optB88-vdW//rev-vdW-DF2 run on HCOOH* to HCO* + OH* conversion on a chd-precovered Ru(10-15) surface (1.2 chd per nm²), 1.69 nm² cell, chd: 1,3-cyclohexadiene (remark: the same calculation in rev-vdW-DF2 missed its lab check on clean surfaces' barriers; any barrier to entering the layer is left out) finished: energy of the transition state relative to the gas-phase reactant = -0.75 eV
r2SCAN+rVV10//rev-vdW-DF2 run on CH3OH* → CH3O* + H* on Mo(321) precovered with 6.3 I/nm², slab area 1.11 × 10⁻¹⁴ cm² per cell (remark: the same calculation in rev-vdW-DF2 missed its lab check on clean surfaces' barriers; the layer rearranges into a higher form than its reference, and a lower one may exist; any barrier to entering the layer is left out) finished: energy of the transition state relative to the gas-phase reactant = -0.42 eV